Computed values

Compound	Symmetry	Case	Theory	Calculated band gap [eV]
tetragonal B2CO	I-42d, No. 122	at p = 2.5 GPa	vdW-DF2	3.4